{"formula": "trigonal ordered Mg0.25Zn0.75Te", "sg": "P3m1, #156", "xc": "DFT-PBEsol", "lowest optical phonon frequency at Γ (imaginary shown as negative) [cm⁻¹]": 29.15, "average lattice thermal conductivity at 300 K [W/mK]": 9.520, "κL (⊥ c, 300 K) [W/mK]": 10.44, "average lattice thermal conductivity of the isotopically pure crystal at 300 K [W/mK]": 9.793}
{"formula": "tetragonal MgScPt intermetallic", "sg": "I4mm, #107", "case": "same cell size and shape as MgScNi", "xc": "DFT-PBEsol", "lowest optical phonon frequency at Γ (imaginary shown as negative) [cm⁻¹]": 175.2}